Simulation summary

Calculations on Rb2MgCdF6 (Fm-3m) (+2% biaxial strain in the (001) plane, other dimensions held) with SevenNet-l3i5+D3(BJ) (machine-learned potential) yield a total energy per atom referenced to zero strain of 5.714 meV per atom and an average in-plane normal stress (+ tensile, − compressive) of 2.776 GPa.

With DFT (LDA), we obtain for RbAgSiCl6 (P312) a stiffness matrix element C11 of 40.05 GPa, a stiffness matrix element C12 of 34.07 GPa, a stiffness matrix element C13 of 20.12 GPa, a stiffness matrix element C33 of 19.22 GPa and a stiffness matrix element C44 of 12.78 GPa.

With MACE-MPA-0 (machine-learned potential), we obtain for Ca2CdPt4Ge3 (P-4m2) an incompressibility of 87 GPa.

Calculations on CaCu4Sb2 (P4_2/mnm) with rev-vdW-DF2 (remark: doubtful: it includes the strain energy of another functional's geometry) yield an E_form of -0.2 eV/atom.